Computed values

Rb3Sr2NpS6 [C2/m] was studied in r²SCAN+rVV10, where its sulfur 3p band centre (filled states only, valence band top at zero) equals -1.56 eV.
Within r²SCAN+rVV10, Ag2Ge3Br8 [C2/m] is found to have a bromine 4p band centre (filled states only, valence band top at zero) of -2.86 eV.
Within r²SCAN+U+rVV10, CsTl2CuCl5 [I422] is found to have a copper 3d band centre (filled states only, valence band top at zero) of -3.71 eV, a number of electrons in occupied 3p states per Cl atom of 5.5 and a chlorine 3p band centre (filled states only, valence band top at zero) of -2.01 eV.
Within r2SCAN, Na2Ag2NpS4 [C2/m] is found to have a sulfur 3p band centre (filled states only, valence band top at zero) of -2.41 eV.
Cm2Se2S [Cmcm] was studied in r²SCAN+rVV10, where its sulfur 3p band centre (filled states only, valence band top at zero) equals -3.02 eV.
RbYbFeSe3 [Cmcm] was studied in r²SCAN+rVV10, where its iron 3d band centre (filled states only, valence band top at zero) equals -4.14 eV, its number of electrons in occupied 4p states per Se atom equals 4.8 and its selenium 4p band centre (filled states only, valence band top at zero) equals -2.94 eV.
KGaBr3 [P2_1/m] was studied in r²SCAN+rVV10, where its bromine 4p band centre (filled states only, valence band top at zero) equals -1.54 eV.
RbGd2Ag3Te5 [Cmcm] was studied in r²SCAN+rVV10, where its gadolinium 4f band centre (filled states only, valence band top at zero) equals -5.62 eV, its number of electrons in occupied 5s states per Te atom equals 1.8, its tellurium 5s band centre (filled states only, valence band top at zero) equals -11.04 eV, its number of electrons in occupied 5p states per Te atom equals 4.7 and its tellurium 5p band centre (filled states only, valence band top at zero) equals -2.46 eV.
CsMnSeBr6 [P1] was studied in r²SCAN+U+rVV10, where its bromine 4p band centre (filled states only, valence band top at zero) equals -1.96 eV.
TlFe2PdBr8 [Cm] was studied in r²SCAN+U+rVV10, where its palladium 4d band centre (filled states only, valence band top at zero) equals -2.72 eV, its number of electrons in occupied 4p states per Br atom equals 5.4 and its bromine 4p band centre (filled states only, valence band top at zero) equals -2.51 eV.
K2Na2NpS4 [C2/m] was studied in r²SCAN+rVV10, where its sulfur 3p band centre (filled states only, valence band top at zero) equals -1.53 eV.
Within r²SCAN+rVV10, BaSb2Se4 [Cc] is found to have a selenium 4p band centre (filled states only, valence band top at zero) of -2.13 eV.
Ba2GaGeP [P2_1/m] was studied in r²SCAN+rVV10, where its germanium 4s band centre (filled states only, valence band top at zero) equals -7.67 eV, its number of electrons in occupied 4p states per Ge atom equals 3.5, its germanium 4p band centre (filled states only, valence band top at zero) equals -1.49 eV, its number of electrons in occupied 3p states per P atom equals 4.6 and its phosphorus 3p band centre (filled states only, valence band top at zero) equals -1.91 eV.
CsTl2MnBr6 [P2_1/c] was studied in r²SCAN+U+rVV10, where its manganese 3d band centre (filled states only, valence band top at zero) equals -3.88 eV, its number of electrons in occupied 4p states per Br atom equals 5.4 and its bromine 4p band centre (filled states only, valence band top at zero) equals -1.78 eV.
KInS2 [C2/c] was studied in r²SCAN+rVV10, where its sulfur 3p band centre (filled states only, valence band top at zero) equals -1.37 eV.
La7IrI12 [R-3] was studied in r²SCAN+rVV10, where its iodine 5p band centre (filled states only, valence band top at zero) equals -4.25 eV.
Within r²SCAN+rVV10, SrLa2Te4 [Cmcm] is found to have a tellurium 5p band centre (filled states only, valence band top at zero) of -1.54 eV.
TlCd2InCl8 [C2/m] was studied in r²SCAN+rVV10, where its indium 5s band centre (filled states only, valence band top at zero) equals -6.82 eV, its number of electrons in occupied 5p states per In atom equals 1.4, its number of electrons in occupied 3p states per Cl atom equals 5.5 and its chlorine 3p band centre (filled states only, valence band top at zero) equals -1.82 eV.
CaAu2SnS4 [I222] was studied in r²SCAN+rVV10, where its sulfur 3p band centre (filled states only, valence band top at zero) equals -3.12 eV.
GaTeSe2 [Pm] was studied in r²SCAN+rVV10, where its tellurium 5p band centre (filled states only, valence band top at zero) equals -3.40 eV, its number of electrons in occupied 4p states per Se atom equals 4.4 and its selenium 4p band centre (filled states only, valence band top at zero) equals -2.67 eV.
RbTlGeI4 [I4mm] was studied in r²SCAN+rVV10, where its germanium 4s band centre (filled states only, valence band top at zero) equals -7.26 eV, its number of electrons in occupied 4p states per Ge atom equals 2.0, its number of electrons in occupied 5p states per I atom equals 5.3 and its iodine 5p band centre (filled states only, valence band top at zero) equals -2.35 eV.
In4Se3S [Pmn2_1] was studied in r²SCAN+rVV10, where its sulfur 3p band centre (filled states only, valence band top at zero) equals -2.56 eV.
Within r²SCAN+rVV10, NaTlCdCl6 [P-31c] is found to have a chlorine 3p band centre (filled states only, valence band top at zero) of -1.10 eV.
CsHgPaCl6 [P-31c] was studied in r²SCAN+rVV10, where its protactinium 5f band centre (filled states only, valence band top at zero) equals -2.85 eV, its number of electrons in occupied 3p states per Cl atom equals 5.3 and its chlorine 3p band centre (filled states only, valence band top at zero) equals -3.12 eV.
TlMnVBr6 [C2] was studied in r²SCAN+U+rVV10, where its vanadium 3d band centre (filled states only, valence band top at zero) equals -2.08 eV, its number of electrons in occupied 4p states per Br atom equals 5.5 and its bromine 4p band centre (filled states only, valence band top at zero) equals -2.42 eV.
Rb3SrIn3I8 [R-3m] was studied in r²SCAN+rVV10, where its iodine 5p band centre (filled states only, valence band top at zero) equals -1.78 eV.
GaHSe [Cm] was studied in r²SCAN+rVV10, where its selenium 4p band centre (filled states only, valence band top at zero) equals -2.62 eV.
Cs2NaPuBr5 [Cmc2_1] was studied in r²SCAN+U, where its bromine 4p band centre (filled states only, valence band top at zero) equals -4.74 eV.
Rb3ScAs2 [Ibam] was studied in r²SCAN+rVV10, where its arsenic 4p band centre (filled states only, valence band top at zero) equals -1.15 eV.
Within r²SCAN+rVV10, HgIn2Se3 [C2/m] is found to have a selenium 4p band centre (filled states only, valence band top at zero) of -2.37 eV.
K3SnBr6 [R-3] was studied in r²SCAN+rVV10, where its bromine 4p band centre (filled states only, valence band top at zero) equals -2.33 eV.
Li3LaBi2 [P-3m1] was studied in r2SCAN, where its bismuth 6p band centre (filled states only, valence band top at zero) equals -1.97 eV.